Na<sub>3</sub>VO<sub>4</sub> (sodium orthovanadate) (Pmn2<sub>1</sub>), temperature: 300
functional: Boltzmann equation in PET-MAD, on a structure that the potential relaxed and DFT didn't
share of the lattice thermal conductivity that is tunnelling between modes at 300 K by the Boltzmann equation in a learned potential: 14.02 %
share of the heat-carrying phonons' scattering that is by four-phonon collisions at 300 K by the Boltzmann equation in a learned potential: 18.9 %
free path beyond which half of the heat is carried at 300 K by the Boltzmann equation in a learned potential: 15.9 nm
lattice thermal conductivity along a at 300 K by the Boltzmann equation in a learned potential: 3.46 W/(m K)
lattice thermal conductivity along b at 300 K by the Boltzmann equation in a learned potential: 2.61 W/(m K)
lattice thermal conductivity along c at 300 K by the Boltzmann equation in a learned potential: 3.77 W/(m K)

AuAlO<sub>2</sub> (P6<sub>3</sub>/mmc), temperature: 300, mass of: Au, mass: 23.0
functional: Boltzmann equation in PET-MAD, on a structure that the potential relaxed and DFT didn't, with Au's mass set to 23
mean lattice thermal conductivity at 300 K by the Boltzmann equation in a learned potential, with one element's mass changed: 47.40 W/(m K)
lattice thermal conductivity in its best direction at 300 K by the Boltzmann equation in a learned potential, with one element's mass changed: 51.45 W/(m K)
lattice thermal conductivity in its worst direction at 300 K by the Boltzmann equation in a learned potential, with one element's mass changed: 39.30 W/(m K)
ratio of the best direction's lattice thermal conductivity to the worst's at 300 K by the Boltzmann equation in a learned potential, with one element's mass changed: 1.31
mean lattice thermal conductivity with one isotope of each element at 300 K by the Boltzmann equation in a learned potential, with one element's mass changed: 47.45 W/(m K)
mean width of the phonons, as a share of their frequency, at 300 K by the Boltzmann equation in a learned potential, with one element's mass changed: 0.71 %

BiGeTe<sub>3</sub> (Cmc2<sub>1</sub>)
functional: r2SCAN+rVV10
formation energy: -0.2 eV per atom

Ta2VO6 (P42/mnm)
functional: HSEsol, of the electrons alone, at long wavelengths
refractive index: 2.414
birefringence: 0.250